At the r2SCAN+rVV10 level, Sc3AsTe3 in P6_3/m (remark: metallic, and in good metals electrons carry most of the heat) shows a bulk/shear modulus ratio of 1.48, a speed of sound (longitudinal) of 4.02 km s⁻¹, a transverse elastic wave velocity v_t of 2.40 km s⁻¹, a mean sound velocity v_m of 2.65 km s⁻¹, a characteristic Debye temperature Θ of 253 K and a κ_L,min of 0.51 W/m-K.
At the r2SCAN level, CaBiVO5 in P-1 shows a bulk/shear modulus ratio of 1.86, a speed of sound (longitudinal) of 4.06 km s⁻¹, a transverse elastic wave velocity v_t of 2.27 km s⁻¹, a mean sound velocity v_m of 2.53 km s⁻¹, a characteristic Debye temperature Θ of 307 K and a κ_L,min of 0.80 W/m-K.
At the r2SCAN level, MnIrGe in P-62m (remark: metallic, and in good metals electrons carry most of the heat) shows a bulk/shear modulus ratio of 2.66, a speed of sound (longitudinal) of 4.55 km s⁻¹, a transverse elastic wave velocity v_t of 2.28 km s⁻¹, a mean sound velocity v_m of 2.55 km s⁻¹, a characteristic Debye temperature Θ of 310 K and a κ_L,min of 0.84 W/m-K.
According to r2SCAN, MgFe2Pd8 in C2/m (remark: metallic, and in good metals electrons carry most of the heat) has a bulk/shear modulus ratio of 2.96, a speed of sound (longitudinal) of 4.80 km s⁻¹, a transverse elastic wave velocity v_t of 2.32 km s⁻¹, a mean sound velocity v_m of 2.60 km s⁻¹, a characteristic Debye temperature Θ of 316 K and a κ_L,min of 0.88 W/m-K.